DFT results

## YNa2SbTe4 (P2/m)
r2SCAN+rVV10 results
5p orbital population per Te atom (occupied states): 4.7
VBM-referenced center of mass of the occupied Te 5p partial DOS: -1.97 eV

## C3H4N2OS (P2_1/c)
r2SCAN+rVV10 results
distance between the nearest hydrogen and nitrogen atoms: 1.02 Å
distance between the nearest carbon and hydrogen atoms: 1.09 Å
distance between the nearest carbon and oxygen atoms: 1.24 Å
distance between the nearest carbon and nitrogen atoms: 1.32 Å
distance between the nearest carbon and sulfur atoms: 1.75 Å

## C8H16HgMnN12S8 (I-4)
r2SCAN+rVV10 results
N_V (300 K): 5.2e+20 per cm³
separation of the two highest valence bands in the VBM spin channel: 0.28 eV
magnitude of the VBM offset between spin channels: 0.45 eV

## OsRuLa2P2O2 (P-4m2)
r2SCAN results
real part of the dielectric function at 633 nm: 12
dielectric loss factor ε″ at 633 nm wavelength: 18

## ZnAu4Mg2Y (R-3m)
r2SCAN results
volume-normalised absorption cross-section of a small spherical particle in water over 400–700 nm: 15 μm²/μm³
volume-normalised absorption cross-section of a small spherical particle in water over 700–1350 nm: 3.6 μm²/μm³

## Li3At2Cl (Imm2)
HSE06 results
computed band gap: 3.99 eV

## CsSb2Br7 (P-1)
r2SCAN+rVV10 results
V_zz(Cs): 1.01 ×10²¹ V/m²
η_Q(Cs): 0.20
unsigned quadrupole coupling constant (QCC) of Cs: 0.084 MHz
highest pure quadrupole resonance frequency of cesium: 0.018 MHz

## TiVC (P3m1)
r2SCAN results
real part of the dielectric function at 633 nm: 7.2
dielectric loss factor ε″ at 633 nm wavelength: 23

## AuRh2Ba6 (C2/m)
r2SCAN results
enthalpy of formation: -0.30 eV per atom

## IrNb2Ti2 (I4/mmm)
r2SCAN results
plasma frequency: 5.17 eV
√⟨v_F²⟩: 4.60 ×10⁵ m/s
λ × ρ_0: 8.71 ×10⁻¹⁶ Ω m²
lowest Drude plasma frequency: 2.85 eV
maximum plasma frequency: 6.01 eV
resistivity × MFP along the best axis: 6.45 ×10⁻¹⁶ Ω m²

## Ga5Zn2 (R-3m)
r2SCAN results
V_zz(Zn): 2.30 ×10²¹ V/m²
η_Q(Zn): 0.00
unsigned quadrupole coupling constant (QCC) of Zn: 6.80 MHz
highest pure quadrupole resonance frequency of zinc: 2.04 MHz

## bromapatite (Ca5P3O12Br)
r2SCAN results
modulus of rigidity (G): 43.0 GPa
Young modulus: 109 GPa
Poisson ratio: 0.27
mass per unit volume: 3.37 g/cm³
bulk modulus (K): 74.9 GPa
universal anisotropic index: 0.18
measured: density = 3.376 g/cm³ (apatite, X-ray density, from lattice parameters)

## Sn2Zr9Hf (P4/mmm)
r2SCAN results
volume-normalised absorption cross-section of a small spherical particle in water over 400–700 nm: 15 μm²/μm³
volume-normalised absorption cross-section of a small spherical particle in water over 700–1350 nm: 4.5 μm²/μm³

## BiLa4PS2 (P2/m)
r2SCAN+rVV10 results
5d orbital population per La atom (occupied states): 2.0
4f orbital population per La atom (occupied states): 0.2
mean energy of the filled lanthanum 4f states measured from the Fermi level: -2.15 eV
6s orbital population per Bi atom (occupied states): 1.5
mean energy of the filled bismuth 6s states measured from the Fermi level: -10.72 eV
6p orbital population per Bi atom (occupied states): 3.6

## Ti6AlC4 (Cmcm)
r2SCAN results
average imaginary part of the interband relative permittivity (800–2500 nm): 25

## KSi2O4(OH) (potassium hydrogen disilicate) (C2/m)
r2SCAN results
modulus of rigidity (G): 16.6 GPa
Young modulus: 42.8 GPa
Poisson ratio: 0.29
mass per unit volume: 2.37 g/cm³
bulk modulus (K): 33.1 GPa
universal anisotropic index: 1.6
measured: KSi2O4(OH) (orthorhombic): density = 2.42 g/cm³ (288 K)

## MnHf3N (Cmcm)
r2SCAN results
absolute local spin moment on Mn including SOC: 3.45 μ_B

## KLi2Tl3I6 (C2/m)
r2SCAN+rVV10 results
distance between the nearest lithium and iodine atoms: 2.92 Å
distance between the nearest thallium and iodine atoms: 3.32 Å
distance between the nearest potassium and iodine atoms: 3.37 Å

## Pb2In2KRb (P4mm)
r2SCAN results
enthalpy of formation: -0.30 eV per atom

## LiInMo2O8 (C2/c)
r2SCAN results
average Bader volume of Li: 3.1 Å^3
average Bader volume of In: 11.5 Å^3
average Bader volume of Mo: 8.9 Å^3
average Bader volume of O: 13.1 Å^3

## BaAgK2Br5 (Cmc2_1)
r2SCAN+rVV10 results
energy above the convex hull: 50 meV per atom
cohesive energy E_c: 3.41 eV per atom
mass per unit volume: 4.00 g/cm³

## NpY2Cs3Te6 (C2/m)
r2SCAN+rVV10 shifted to the HSE06 gap results
computed absorption onset relative to the band gap: 0.28 eV
E_onset (direct absorption, α = 10/μm): 3.13 eV
absorption coefficient at 589 nm from direct transitions: 0.99 per μm
maximum theoretical PV efficiency for a 0.5-micrometer-thick absorber (direct absorption only): 18.4 %

## NaHIBr (Cm)
r2SCAN+rVV10 results
mean Bader charge on sodium atoms: 0.87 e
mean Bader charge on hydrogen atoms: 0.21 e
mean Bader charge on iodine atoms: -0.51 e
mean Bader charge on bromine atoms: -0.57 e

## MgAg6Ga5 (C2/m)
r2SCAN results
cell volume per atom: 17.1 Å³ per atom